Calculated properties

| Formula | Space group | Case | Method | Remark | Result |
|---|---|---|---|---|---|
| α-alumina | - | Ru atom occupying an Al lattice site (RuAl), total spin moment of 1 μB in the -4 charge state and 0 μB in the -5 charge state | DD-r²SCAN | one charge is never the lowest (negative U); an unsure charge correction; such values missed their lab check | Franck–Condon shift dFC in charge state -4, from the geometry of charge state -5 1.36 eV; SHR in charge state -4, from the geometry of charge state -5 24; effective harmonic phonon energy of the q = -4 potential energy curve in the -4/-5 configuration coordinate diagram 46 meV; Franck–Condon shift dFC in charge state -5, from the geometry of charge state -4 1.39 eV; SHR in charge state -5, from the geometry of charge state -4 24; effective harmonic phonon energy of the q = -5 potential energy curve in the -4/-5 configuration coordinate diagram 48 meV |
| alpha-quartz silica | P3₂21, #154 | interstitial K (Kᵢ), total spin moment of 0 μB in the +1 charge state and 1 μB in the 0 charge state | r2SCAN meta-GGA | one charge is never the lowest (negative U); such values missed their lab check | Franck–Condon shift dFC in charge state +1, from the geometry of charge state 0 3.31 eV |
| diamond cubic silicon | Fd3̄m, #227 | substitutional Ta dopant (TaSi), total spin moment of 1 μB in the 0 charge state and 2 μB in the -1 charge state | DD-r²SCAN | such values missed their lab check | Franck–Condon shift dFC in charge state 0, from the geometry of charge state -1 0.03 eV; SHR in charge state 0, from the geometry of charge state -1 1.2; effective harmonic phonon energy of the q = 0 potential energy curve in the 0/-1 configuration coordinate diagram 26 meV; Franck–Condon shift dFC in charge state -1, from the geometry of charge state 0 0.03 eV; SHR in charge state -1, from the geometry of charge state 0 1.2; effective harmonic phonon energy of the q = -1 potential energy curve in the 0/-1 configuration coordinate diagram 26 meV |
| InGaZnO₄ (IGZO) | P2/m, #10 | vanadium atom occupying a Ga lattice site, cation-ordered structure, total magnetic moment 0 μB for q = +2 and 1 μB for q = +1 | HSE06 hybrid DFT | such values missed their lab check | Franck–Condon shift dFC in charge state +2, from the geometry of charge state +1 1.11 eV; SHR in charge state +2, from the geometry of charge state +1 27; effective harmonic phonon energy of the q = +2 potential energy curve in the +2/+1 configuration coordinate diagram 36 meV; Franck–Condon shift dFC in charge state +1, from the geometry of charge state +2 1.22 eV; SHR in charge state +1, from the geometry of charge state +2 32; effective harmonic phonon energy of the q = +1 potential energy curve in the +2/+1 configuration coordinate diagram 34 meV |
| β-Si3N4 | P63/m | Si on N's site next to a vacancy of N, on the N site with 3 Si neighbours at a mean 1.74 Å and the N site with 3 Si neighbours at a mean 1.74 Å, net spin 1 μB at charge -1 and 0 μB at charge -2 | r2SCAN meta-GGA | one charge is never the lowest (negative U); such values missed their lab check | Franck–Condon shift dFC in charge state -1, from the geometry of charge state -2 0.76 eV; SHR in charge state -1, from the geometry of charge state -2 16; effective harmonic phonon energy of the q = -1 potential energy curve in the -1/-2 configuration coordinate diagram 39 meV; Franck–Condon shift dFC in charge state -2, from the geometry of charge state -1 0.71 eV; SHR in charge state -2, from the geometry of charge state -1 15; effective harmonic phonon energy of the q = -2 potential energy curve in the -1/-2 configuration coordinate diagram 38 meV |
| baddeleyite-type hafnium oxide | - | interstitial Ir (Irᵢ), total spin moment of 0 μB in the +1 charge state and 1 μB in the 0 charge state | HISS | one charge is never the lowest (negative U); such values missed their lab check | Franck–Condon shift dFC in charge state +1, from the geometry of charge state 0 2.17 eV; SHR in charge state +1, from the geometry of charge state 0 86; effective harmonic phonon energy of the q = +1 potential energy curve in the +1/0 configuration coordinate diagram 23 meV; Franck–Condon shift dFC in charge state 0, from the geometry of charge state +1 0.67 eV; SHR in charge state 0, from the geometry of charge state +1 23; effective harmonic phonon energy of the q = 0 potential energy curve in the +1/0 configuration coordinate diagram 19 meV |
| HfZrO₄ (HZO) | Pc, #7 | vacant O site (VO), 2Hf+2Zr-coordinated O site (mean 2.19 Å), net spin polarization 1 μB in the +1 charge state and 0 μB in the 0 charge state, +1 state taken in its metastable configuration | r2SCAN meta-GGA | such values missed their lab check | Franck–Condon shift dFC in charge state +1, from the geometry of charge state 0 0.91 eV; SHR in charge state +1, from the geometry of charge state 0 27; effective harmonic phonon energy of the q = +1 potential energy curve in the +1/0 configuration coordinate diagram 26 meV; Franck–Condon shift dFC in charge state 0, from the geometry of charge state +1 0.87 eV; SHR in charge state 0, from the geometry of charge state +1 25; effective harmonic phonon energy of the q = 0 potential energy curve in the +1/0 configuration coordinate diagram 27 meV |
| wurtzite gallium nitride | P6₃mc, #186 | interstitial Ag (Agᵢ), total spin moment of 1 μB in the +2 charge state and 0 μB in the +1 charge state | DD-r²SCAN | such values missed their lab check | Franck–Condon shift dFC in charge state +2, from the geometry of charge state +1 0.50 eV; SHR in charge state +2, from the geometry of charge state +1 15; effective harmonic phonon energy of the q = +2 potential energy curve in the +2/+1 configuration coordinate diagram 26 meV; Franck–Condon shift dFC in charge state +1, from the geometry of charge state +2 0.53 eV; SHR in charge state +1, from the geometry of charge state +2 16; effective harmonic phonon energy of the q = +1 potential energy curve in the +2/+1 configuration coordinate diagram 28 meV |
| 4H-silicon carbide | - | interstitial N (Nᵢ), total spin moment of 1 μB in the +2 charge state and 0 μB in the +1 charge state | DD-r²SCAN | such values missed their lab check | Franck–Condon shift dFC in charge state +2, from the geometry of charge state +1 0.50 eV; SHR in charge state +2, from the geometry of charge state +1 6.9; effective harmonic phonon energy of the q = +2 potential energy curve in the +2/+1 configuration coordinate diagram 65 meV; Franck–Condon shift dFC in charge state +1, from the geometry of charge state +2 0.55 eV; SHR in charge state +1, from the geometry of charge state +2 7.2; effective harmonic phonon energy of the q = +1 potential energy curve in the +2/+1 configuration coordinate diagram 72 meV |
| monoclinic ZrO2 | P21/c | W on Zr's site, net spin 2 μB at charge 0 and 3 μB at charge -1 | DD-r²SCAN | from an extrapolated curve; such values missed their lab check | Franck–Condon shift dFC in charge state -1, from the geometry of charge state 0 1.33 eV; SHR in charge state -1, from the geometry of charge state 0 45 |
| zinc-blende gallium arsenide | F4̄3m, #216 | Hf atom occupying a Ga lattice site (HfGa), total spin moment of 0 μB in the +1 charge state and 1 μB in the 0 charge state | HSE06 hybrid DFT | such values missed their lab check | Franck–Condon shift dFC in charge state +1, from the geometry of charge state 0 0.08 eV; SHR in charge state +1, from the geometry of charge state 0 3.9; effective harmonic phonon energy of the q = +1 potential energy curve in the +1/0 configuration coordinate diagram 18 meV; Franck–Condon shift dFC in charge state 0, from the geometry of charge state +1 0.08 eV; SHR in charge state 0, from the geometry of charge state +1 3.8; effective harmonic phonon energy of the q = 0 potential energy curve in the +1/0 configuration coordinate diagram 18 meV |
| wurtzite aluminum nitride | - | Si atom occupying an Al lattice site (SiAl), total spin moment of 1 μB in the 0 charge state and 0 μB in the -1 charge state | r2SCAN meta-GGA | one charge is never the lowest (negative U); from an extrapolated curve; such values missed their lab check | Franck–Condon shift dFC in charge state -1, from the geometry of charge state 0 1.29 eV; SHR in charge state -1, from the geometry of charge state 0 25 |